DFT results

We ran DFT-r2SCAN on an O atom (bonded to 1 In and 2 Ga; 2.43 Å from the defect) at an O vacancy (charge +2; the missing O was bonded to 3 Ga; nearest metals Ga at 1.6 Å, Ga at 2.3 Å, Ga at 3.0 Å, Ga at 3.2 Å and Ga at 3.3 Å) in a-InGaZnO (In:Ga:Zn = 1:4:1) (remark: such values missed their lab check; a learned potential made the glass; includes a lasting rearrangement of the glass; the sign means little, as η is near 1) and found that its nuclear quadrupole coupling constant C_Q of ¹⁷O is -6.01 MHz and its EFG asymmetry parameter η is 0.95.
When an O atom (bonded to 1 In and 2 Ga; 2.67 Å from the defect) at an O vacancy with one H 2.3 Å away (charge -1; as H on metal; the missing O was bonded to 1 In and 3 Ga; the metals nearest to the vacant site are Ga at 1.6 Å, Ga at 1.7 Å, Ga at 2.3 Å, In at 2.7 Å and Ga at 3.3 Å) in amorphous oxide of In and Ga in the atomic ratio 1:2 is calculated with HSE06 on r2SCAN geometries (remark: such values missed their lab check; a learned potential made the glass; metals trap two of the electrons, and in HSE06 such forms are almost never as stable as charge +1; the sign means little, as η is near 1), the nuclear quadrupole coupling constant C_Q of ¹⁷O is -5.01 MHz.
When an O atom (bonded to 3 Ga; 3.17 Å from the defect) at interstitial H (charge +1; as a hydroxyl; nearest metals Ga at 2.3 Å, Ga at 2.6 Å, Ga at 2.8 Å, Ga at 2.8 Å and Ga at 2.8 Å) in amorphous oxide of In and Ga in the atomic ratio 1:5 is calculated with LAK on r2SCAN geometries (remark: such values missed their lab check; a learned potential made the glass), the nuclear quadrupole coupling constant C_Q of ¹⁷O is 5.24 MHz.
When an O atom (bonded to 2 Ga and 1 Zn; 3.91 Å from the defect) at an O vacancy (charge +2; the missing O was bonded to 2 In, 1 Ga and 1 Zn; nearest metals In at 2.3 Å, In at 2.5 Å, Ga at 2.5 Å, Zn at 2.5 Å and In at 3.3 Å) in amorphous In-Ga-Zn oxide (In:Ga:Zn = 1:2:1) is calculated with HSE06 on r2SCAN geometries (remark: such values missed their lab check; a learned potential made the glass), the nuclear quadrupole coupling constant C_Q of ¹⁷O is 5.21 MHz.
When an O atom (bonded to 4 In at 2.12 to 2.26 Å) in amorphous oxide of In and Ga in the atomic ratio 2:1 (sample 7, generated by quenching, no defect introduced) is calculated with r2SCAN with semicore states (remark: such values missed their lab check; a learned potential made the glass), the nuclear quadrupole coupling constant C_Q of ¹⁷O is 4.70 MHz.
When an O atom (bonded to 4 In; 3.38 Å from the defect) at an O vacancy (charge 0; the missing O was bonded to 3 In and 1 Zn; nearest metals In at 2.1 Å, In at 2.1 Å, Zn at 2.6 Å, In at 2.9 Å and Zn at 3.7 Å) in a-InGaZnO (In:Ga:Zn = 10:1:1) is calculated with HSE06 on r2SCAN geometries (remark: such values missed their lab check; a learned potential made the glass; the sign means little, as η is near 1), the nuclear quadrupole coupling constant C_Q of ¹⁷O is -2.67 MHz.
When an O atom (bonded to 2 In, 1 Ga and 1 Zn at 1.88 to 2.51 Å) in a-InGaZnO (In:Ga:Zn = 2:3:1) (sample 4, generated by quenching, no defect introduced) is calculated with r2SCAN with semicore states (remark: such values missed their lab check; a learned potential made the glass), the nuclear quadrupole coupling constant C_Q of ¹⁷O is -4.67 MHz.
We ran LAK on r2SCAN geometries on an O atom (bonded to 4 Zn at 1.93 to 2.12 Å) in amorphous Ga-Zn oxide (Ga:Zn = 1:5) (defect-free, quenched sample 5) (remark: such values missed their lab check; a learned potential made the glass) and found that its nuclear quadrupole coupling constant C_Q of ¹⁷O is 2.02 MHz.
We ran DFT-r2SCAN on an O atom (of a hydroxyl; neighbours Zn at 1.88 Å (which has 4 O), Zn at 1.98 Å (4 O); H at 0.986 Å; 0.99 Å from the defect) at interstitial H (charge -1; as a hydroxyl; nearest metals Zn at 2.2 Å, Zn at 2.4 Å, Ga at 2.5 Å, Ga at 3.0 Å and Ga at 3.0 Å) in amorphous oxide of Ga and Zn in the atomic ratio 1:1 (remark: such values missed their lab check; a learned potential made the glass; metals trap two of the electrons; includes a lasting rearrangement of the glass) and found that its nuclear quadrupole coupling constant C_Q of ¹⁷O is 6.77 MHz and its EFG asymmetry parameter η is 0.28.
When an O atom (bonded to 4 In; 3.53 Å from the defect) at an O vacancy (charge +2; the missing O was bonded to 4 In; nearest metals In at 2.2 Å, In at 2.5 Å, In at 2.6 Å, In at 2.7 Å and In at 3.1 Å) in a-InGaZnO (In:Ga:Zn = 3:1:1) is calculated with HSE06 on r2SCAN geometries (remark: such values missed their lab check; a learned potential made the glass; the sign means little, as η is near 1), the nuclear quadrupole coupling constant C_Q of ¹⁷O is 3.63 MHz.
When an O atom (bonded to 2 In and 2 Ga at 1.90 to 2.27 Å) in a-InGaZnO (In:Ga:Zn = 3:2:1) (sample 3, generated by quenching, no defect introduced) is calculated with r2SCAN with semicore states (remark: such values missed their lab check; a learned potential made the glass; the sign means little, as η is near 1), the nuclear quadrupole coupling constant C_Q of ¹⁷O is 3.11 MHz.
When an O atom (bonded to 3 Ga; 3.28 Å from the defect) at an O vacancy (charge +2; the missing O was bonded to 3 Ga; nearest metals Ga at 2.2 Å, Ga at 2.4 Å, Ga at 2.5 Å, Ga at 2.5 Å and Ga at 2.8 Å) in amorphous Ga-Zn oxide (Ga:Zn = 5:1) is calculated with LAK on r2SCAN geometries (remark: such values missed their lab check; a learned potential made the glass; includes a lasting rearrangement of the glass), the nuclear quadrupole coupling constant C_Q of ¹⁷O is 5.21 MHz.